Computed values

| Compound | Case | Theory | Remark | log₁₀(k_−1/s⁻¹), reverse step, per site with θ = 1 for each reacting adsorbate, T = 300 °C |
|---|---|---|---|---|
| reaction NH₂* → NH* + H* on Ru(0001) precovered with 9.8 NH per nm² | simulation cell of 1.02 nm² in the surface plane | harmonic transition-state theory on rev-vdW-DF2 | this method missed its lab check on clean surfaces' barriers; the barrier may be too high, as the path starts above the reactants' lowest state | 4.2 |